Computed values

1. MnAu2Ga (Fm-3m): HSE calculated band gap 0.00 eV
2. potassium strontium antimonide (KSrSb) (P6₃/mmc): MACE-MPA-0 (machine-learned potential) lowest optical phonon at the zone centre (negative if imaginary) 59.79 cm⁻¹
3. intermetallic MgYZn (P-62m): r²SCAN lattice constant a 7.516 Å, lattice constant c 4.155 Å, density 4.376 g/cm³, mean distance to the nearest neighbour 2.902 Å, shortest distance between two atoms 2.773 Å
4. Zr₂TiGeO₈ (C2/m), neutral oxygen vacancy (next to 1 Ge and 2 Zr), 36-atom cell, from the pure elements: DFT-LDA (remark: doubtful: it includes the strain energy of another functional's geometry) defect formation energy 4.39 eV
5. HfSTe (P3m1), 2D form, 1 layer: r²SCAN electron affinity 4.60 eV
6. ScHfRuCo (F-43m), (110) surface, 6.7 Å film: GGA-PBEsol work function 4.29 eV
7. Ga₅AlPSb₅ (P1), neutral antisite aluminum on the antimony sublattice (site 2 of 5), 24-atom cell, from the pure elements: HSE (remark: doubtful: it includes the strain energy of another functional's geometry) defect formation energy 1.94 eV
8. nickel oxide (Ni₃O₈) (R-3): PBEsol+DMFT (remark: not the ground state) largest lasting moment of a d shell in the paramagnet 1.254 μB, largest instantaneous moment of a d shell 1.611 μB
9. Cd5HgS4Se2 (P3m1), neutral S vacancy (site 4 of 4), 36-atom cell: DSH calculated widest gap near the Fermi level 1.899 eV, calculated gap between filled and empty levels 1.899 eV
10. ordered CdS₀.₆Te₀.₄ (R3m): HSE calculated widest gap near the Fermi level 0.697 eV, calculated gap between filled and empty levels 0.697 eV; vs measured: CdS0.6Te0.4 (alloy): optical gap = 1.54 eV (film, direct allowed transition, Tauc plot)
11. ZrS2IBr (P-1), sheet, 1 layer: DFT-LDA electron affinity 4.67 eV
12. hexagonal perovskite Ba₅Nb₄O₁₅: DFT-LDA (remark: doubtful: it includes the strain energy of another functional's geometry) energy of formation -3.31 eV/atom
13. Mg2CdZn2Se5 (Imm2), (100) surface, 8.2 Å film: HSE surface energy 0.38 J/m2
14. Ba2CdTeO6 (Fm-3m), (110) surface, 5.9 Å film: GGA-PBEsol surface energy 0.96 J/m2
15. Co3NiP4 (Pm), neutral P vacancy (next to 4 Co and 2 Ni), 32-atom cell: r2SCAN+rVV10 density of states within about 0.4 eV of the Fermi level 0.447 states/eV per atom
16. Ca2MnBr6 (C2/m), sheet, 2 layers: DFT-LDA (remark: doubtful) hole mass (harmonic mean over directions) 1.054 m_e